First-principles data

adsorbate-free Ta(110), surface Ta atom (bonded to 10 Ta, and to C of the adsorbate; level with the adsorbate-free surface's top heavy atom) beside the adsorbed product of the step GaMe3 → GaMe2* + Me*, adsorbate coverage of 0.81 per nm²
functional: r2SCAN ΔSCF on r2SCAN+rVV10 geometries
remark: its lab check passed, but had no case like this; the product may have lower forms
BE(Ta 4f7/2) relative to the Fermi edge with single-line experimental calibration: 22.06 eV
XPS chemical shift of Ta 4f7/2 from the substrate component: 0.49 eV
Ta 4f7/2 BE shift from the substrate line (initial-state part only): 0.60 eV
final-state component of the Ta 4f7/2 CLS (referenced to the substrate line): -0.11 eV

bare cubic TaN(100), distorted, surface Ta atom (bonded to 5 N, and to Ge of the adsorbate; 0.6 Å below the adsorbate-free surface's top heavy atom) beside reacted GeCl4 (split into Cl2Ge (on Ta) and 2 × Cl (on Ta)), coverage 0.65 per nm²
functional: r2SCAN ΔSCF on r2SCAN+rVV10 geometries
remark: its lab check passed, but had no case like this; the thin slab distorts; the surface is metastable, as it has a lower form; the slab is probably too thin, so it may be 0.4 eV off; its calibration, in a metal, may not carry over; other products may be lower
BE(Ta 4f7/2) relative to the Fermi edge with single-line experimental calibration: 23.48 eV